Simulation summary

MgLaCu2 [Fm-3m]
functional: HSE06
average volume per atom: 20.9 A^3/atom

AlInCu2S2Se2 [P1]
functional: TM
formation enthalpy: -0.53 eV per atom

Ag2LaInSi [I4mm]
functional: PBEsol
c33: 114.2 GPa
c44: 49.76 GPa
orientationally averaged unscreened plasma frequency: 4.697 eV
ħω_p,ab: 4.273 eV
Drude ħω_p (c-axis component): 5.447 eV
orientation-averaged ρλ product: 15.94 10⁻¹⁶ Ω m²

barium strontium arsenide BaSr2As2 [P-3m1]
functional: HSE06
formation enthalpy: -1.27 eV per atom

intermetallic Mo2IrNi [I4/mmm]
functional: HISS+SOC
D(E) averaged from about 0.2 eV below to about 0.2 eV above EF: 0.427 states/eV per atom
average electron speed at the Fermi level: 5.334 10⁵ m/s

intermetallic MgTi2Cr [P4/mmm]
functional: HISS
D(E) averaged from about 0.2 eV below to about 0.2 eV above EF: 0.212 states/eV per atom
average electron speed at the Fermi level: 2.290 10⁵ m/s
c11: 259.4 GPa
c12: 36.22 GPa
c13: 62.65 GPa
c33: 121.1 GPa

barium calcium telluride Ba4CaTe5 [I4/mmm]
functional: PBEsol
remark: doubtful
electron effective mass m*: 0.36 m_0

Sr2KO6I [R-3]
functional: r2SCAN
electron effective mass m*: 0.60 m_0

B5N3PAs [Imm2]
functional: PET-OMAD-S (machine-learned potential)
remark: without LO-TO splitting
maximum zone-center phonon frequency (no LO-TO splitting): 1007 cm-1

sodium silver titanium sulfide NaAg3TiS4 [P-43m]
functional: PBEsol
average volume per atom: 23.2 A^3/atom

strontium iron gold phosphide Sr2FeAuP2 [P-6m2]
functional: WC
remark: not the ground state
net magnetic moment μ: 0.42 μ_B/atom

intermetallic Ta2FeCoNi4 [Cmmm]
functional: EAM (force field)
incompressibility: 215 GPa